Relaxed structures from a DFT study of atomic O adsorbed on Ru(0001) precovered with 1.3 dmpd per nm²

They can include metastable forms and reference structures, such as a clean host or a free molecule. Learned potentials proposed many of the starting structures, and made any amorphous part.

A slab (C14H22ORu100), relaxed in rev-vdW-DF2 with the first 50 atoms held:
137
Lattice="13.5531 0 0 -6.7765 11.7373 0 0 0 25" pbc="T T F"
Ru 0 1.565 6
Ru 2.711 1.565 6
Ru 5.421 1.565 6
Ru 8.132 1.565 6
Ru 10.842 1.565 6
Ru -1.355 3.912 6
Ru 1.355 3.912 6
Ru 4.066 3.912 6
Ru 6.777 3.912 6
Ru 9.487 3.912 6
Ru -2.711 6.26 6
Ru 0 6.26 6
Ru 2.711 6.26 6
Ru 5.421 6.26 6
Ru 8.132 6.26 6
Ru -4.066 8.607 6
Ru -1.355 8.607 6
Ru 1.355 8.607 6
Ru 4.066 8.607 6
Ru 6.776 8.607 6
Ru -5.421 10.955 6
Ru -2.711 10.955 6
Ru 0 10.955 6
Ru 2.711 10.955 6
Ru 5.421 10.955 6
Ru 1.355 0.782 8.138
Ru 4.066 0.782 8.138
Ru 6.777 0.782 8.138
Ru 9.487 0.782 8.138
Ru 12.198 0.782 8.138
Ru 0 3.13 8.138
Ru 2.711 3.13 8.138
Ru 5.421 3.13 8.138
Ru 8.132 3.13 8.138
Ru 10.843 3.13 8.138
Ru -1.355 5.477 8.138
Ru 1.355 5.477 8.138
Ru 4.066 5.477 8.138
Ru 6.777 5.477 8.138
Ru 9.487 5.477 8.138
Ru -2.711 7.825 8.138
Ru 0 7.825 8.138
Ru 2.711 7.825 8.138
Ru 5.421 7.825 8.138
Ru 8.132 7.825 8.138
Ru -4.066 10.172 8.138
Ru -1.355 10.172 8.138
Ru 1.355 10.172 8.138
Ru 4.066 10.172 8.138
Ru 6.777 10.172 8.138
Ru 6.783 3.911 10.247
Ru 0 6.259 10.249
Ru 6.781 8.611 10.224
Ru -2.716 10.953 10.247
Ru -0.001 1.562 10.265
Ru 2.703 1.571 10.265
Ru 5.416 1.56 10.291
Ru 8.14 1.562 10.28
Ru 10.843 1.564 10.273
Ru -1.354 3.92 10.285
Ru 1.361 3.922 10.287
Ru 4.071 3.915 10.277
Ru 9.483 3.906 10.273
Ru -2.706 6.252 10.292
Ru 2.705 6.25 10.3
Ru 5.429 6.27 10.268
Ru 8.12 6.252 10.281
Ru -4.064 8.615 10.269
Ru -1.344 8.612 10.293
Ru 1.349 8.597 10.255
Ru 4.078 8.606 10.257
Ru 0.009 10.947 10.261
Ru 5.428 10.949 10.274
Ru -5.426 10.956 10.279
Ru 2.706 10.951 10.275
Ru 1.313 0.799 12.321
Ru 6.788 0.784 12.338
Ru 9.523 0.797 12.323
Ru 12.195 0.784 12.335
Ru 0.002 3.068 12.326
Ru 2.705 3.139 12.335
Ru 10.854 3.136 12.337
Ru 4.02 5.478 12.35
Ru 9.542 5.486 12.334
Ru -2.763 7.821 12.319
Ru 8.167 7.827 12.339
Ru 2.757 7.853 12.314
Ru 4.071 10.187 12.312
Ru 6.778 10.198 12.347
Ru 4.031 0.825 12.357
Ru 5.41 3.103 12.352
Ru 8.164 3.09 12.363
Ru -1.43 5.425 12.401
Ru 1.443 5.413 12.408
Ru 5.408 7.844 12.438
Ru 0.001 7.864 12.393
Ru -4.078 10.17 12.355
Ru 6.806 5.439 12.472
Ru -1.373 10.155 12.47
Ru 1.396 10.163 12.464
O 0.008 6.194 13.532
C 6.777 3.881 14.094
C 6.762 8.379 14.122
C -2.755 11.07 14.068
H 4.016 0.469 14.289
H 5.787 3.368 14.345
H 7.809 7.931 14.257
C -0.31 11.02 14.319
H 6.43 0.414 14.384
H 7.616 3.215 14.44
C 5.727 6.084 14.384
C 1.256 9.062 14.384
H 4.748 5.569 14.543
H 0.406 8.373 14.513
H -3.724 10.661 14.462
C 6.902 5.26 14.583
C 5.646 7.539 14.554
H 6.773 9.397 14.566
C -1.577 10.367 14.589
C 1.029 10.474 14.573
H 2.177 8.644 14.802
H 8.726 0.628 15.11
H 8.984 5.16 15.166
H -2.607 8.612 15.302
H 3.022 10.959 15.274
H 4.447 9.133 15.392
C 1.984 11.3 15.399
C 8.031 5.583 15.527
H 3.728 7.497 15.538
C 4.668 8.07 15.567
C -1.803 9.295 15.624
H 8.171 6.659 15.683
H -0.913 8.696 15.841
H 7.813 5.131 16.513
H 1.72 11.228 16.471
H 5.085 7.968 16.587
H -2.12 9.771 16.57
